Calculated properties

According to PBEsol, alpha-WSi₂ ((100) plane strained biaxially by -1.5%) has a density of states within about 0.2 eV of the Fermi energy of 0.086 states/eV per atom, an E_strained − E_unstrained of 10.93 meV atom⁻¹ and an average in-plane stress (tensile positive) of -8.685 GPa. According to SevenNet-0 (machine-learned potential), cubic CuAlCr₄S₈ (F-43m, no. 216) (under uniaxial strain of +2% in the [111] direction) has an E_strained − E_unstrained of 2.136 meV atom⁻¹ and a uniaxial stress (tension positive) of 1.971 GPa.